orthorhombic La3CoSn2 (Pnma, no. 62) by r2SCAN meta-GGA -> electrons per atom (filled shells, Sn 5s) 1.4, band centre from the Fermi level (filled shells, Sn 5s) -7.19 eV, electrons per atom (filled shells, Sn 5p) 3.0, band centre from the Fermi level (filled shells, Sn 5p) -1.78 eV
rhombohedral Ba3Bi2O8 (R-3m, no. 166) by r2SCAN meta-GGA -> electrons per atom (filled shells, Ba 5p) 5.9, band centre from the valence band top (filled shells, Ba 5p) -10.25 eV, electrons per atom (filled shells, Bi 6s) 0.9, band centre from the valence band top (filled shells, Bi 6s) -7.61 eV, electrons per atom (filled shells, Bi 6p) 1.2, band centre from the valence band top (filled shells, Bi 6p) -2.81 eV